First-principles data

Compound & Case & Functional & Remark & Coverage-induced shift of the transition-state energy from its clean-surface value, both relative to the gas phase [eV] \\
\hline
reaction RhCp(CO)2* + O* → Rh(cyclo[CCHCHCHCH])(CO)2* + OH* on Rh(111) precovered with 10.2 O per nm² & cell cross-section 1.57 nm^2 & RPBE//rev-vdW-DF2 & the clean surface's cell may differ in width; it binds differently on the clean surface & 3.35 \\
reaction MoH2Cp2* + H* → MoHCp2* + H2* on Mo(110) precovered with 11.4 H per nm² & cell cross-section 1.75 nm^2 & RPBE//rev-vdW-DF2 & the barrier may be far too high, as the path may not begin at the reactant's lowest pose; the clean surface's value is doubtful; the clean surface's cell may differ in width & 1.37 \\